DFT results

Mg1 O4 Zn3(11-20) surface (#160), d_slab = 6.5 Å | DFT-PBEsol | mean NN distance 1.902 Å | separation of the film's two opposite outermost atomic planes 4.888 Å | min. internuclear distance 1.847 Å
ScAlO3 perovskite(001) surface, d_slab = 7.5 Å | DFT-PBE | mean NN distance 1.926 Å | separation of the film's two opposite outermost atomic planes 6.668 Å | min. internuclear distance 1.845 Å
As2 Ga3 Sb1(010) surface (#44), d_slab = 18.6 Å | DFT-PBEsol | mean NN distance 2.482 Å | separation of the film's two opposite outermost atomic planes 16.96 Å | min. internuclear distance 2.451 Å
γ-TiAl(110) surface, d_slab = 8.0 Å | DFT-PBE | mean NN distance 2.781 Å | separation of the film's two opposite outermost atomic planes 5.943 Å | min. internuclear distance 2.779 Å
rutile SnO2(100) surface (#136), d_slab = 7.2 Å | DFT-PBEsol | mean NN distance 2.031 Å | separation of the film's two opposite outermost atomic planes 6.891 Å | min. internuclear distance 2.012 Å
Br2 Cr1 (#12), two-dimensional structure, 4-layer slab | PBE+D3(BJ) (remark: not the ground state) | mean NN distance 2.527 Å | out-of-plane distance between the outermost atoms 21.43 Å | mean layer spacing 6.132 Å
B2 AuMg(110) surface (#221), d_slab = 4.6 Å | DFT-PBEsol | mean NN distance 2.770 Å | separation of the film's two opposite outermost atomic planes 2.514 Å | min. internuclear distance 2.770 Å
Cd2 S3 Te1 Zn2(11-20) surface (#156), d_slab = 4.0 Å | DFT-PBEsol | mean NN distance 2.337 Å | separation of the film's two opposite outermost atomic planes 3.262 Å | min. internuclear distance 2.240 Å
Al1 Cu3 In2 O6(100) surface (#12), d_slab = 14.1 Å | DFT-PBEsol | mean NN distance 1.870 Å | separation of the film's two opposite outermost atomic planes 13.48 Å | min. internuclear distance 1.784 Å
Ga5As4Sb (Cm), (010) surface, 4.1 Å film | DFT-PBEsol | mean NN distance 2.422 Å | separation of the film's two opposite outermost atomic planes 3.115 Å | min. internuclear distance 2.396 Å
Hf3 S5 Te1 (#8), two-dimensional structure, 2-layer slab | PBE+D3(BJ) | mean NN distance 2.558 Å | out-of-plane distance between the outermost atoms 9.470 Å | mean layer spacing 6.098 Å
B1 Nb2 P1(11-20) surface (#194), d_slab = 5.0 Å | DFT-PBE | mean NN distance 2.281 Å | separation of the film's two opposite outermost atomic planes 3.526 Å | min. internuclear distance 2.169 Å